Formula	Space group	Method	Remark	Highest zone-center phonon frequency [cm-1]
MgW2Si2	P4/mbm	HSE	without LO-TO splitting	550